First-principles data

Crystal, Symmetry, System, Functional, Defect formation enthalpy ΔHf [eV]
triclinic BiMnVO5, P-1, "neutral oxygen vacancy (Vac(O)), 2i, frac. coords. 0.26 1.0 0.05, μ_O at the O-rich limit", r²SCAN+U, 4.00
monoclinic Nb2(PO4)3, C2/c, "neutral niobium vacancy (V(Nb)), Nb-rich regime", r²SCAN, 6.97